| Crystal | Space group | Theory | Result |
|---|---|---|---|
| La4PtSeS2 | P2/m | PBEsol | density of states N(E) averaged over approximately E_F ± 0.4 eV 0.642 states/eV per atom |
| CrOF2 | #15 | PBEsol | total magnetic moment per atom 0.5 μB/atom |